Simulation summary

Crystal, Theory, Remark, Reaction energy (each species adsorbed separately) [eV]
the reaction cyclo[C(CHCH3)CHCHCHCH]* + O* → cyclo[C(CHCH2)CHCHCHCH]* + OH* on Rh(111), RPBE//rev-vdW-DF2, not checked against measurements, 0.34